Computed values

Ga3Fe5N (I4mm) | OFR2 (remark: doubtful: it includes the strain energy of another functional's geometry) | ΔE$_{mix}$ vs. I4/mmm Fe$_{8}$N and I4/mmm Ga$_{8}$N: -91.84 meV per atom